First-principles data

Compound; Symmetry; Functional; Remark; ΔHf [eV per atom]
CuScSe2; P3m1; DFT-PBEsol; -; -1.11
LiAg2NbSe4; P-42m; DFT-PBEsol; -; -0.58
Cr2CN; Ama2; OFR2; -; -0.40
Ir2CoNiAl4; P4mm; rVV10; doubtful: it includes the strain energy of another functional's geometry; -0.76
PtPdSi; Pnma; DFT-r2SCAN; -; -0.75
Cu7Pd2; P-31m; PET-OMat-S (machine-learned potential); -; -0.05
C18H10Te4; P-1; DFT-PBEsol; doubtful: it includes the strain energy of another functional's geometry; 0.22
Ti2CSb; P63/mmc; AM05; -; -0.77